Calculated properties

| crystal | system | functional | Zn–F distance (bond formed in the reaction) [angstrom] | MBO(Zn–F) for the bond formed during the reaction |
|---|---|---|---|---|
| gas-phase Nb(C2H5)F4···Zn(C2H5)2 adduct formed prior to ligand exchange to Nb(C2H5)2F3 and Zn(C2H5)F | 2S+1 = 1 | ωB97X-D3(BJ) | 2.54 | 0.05 |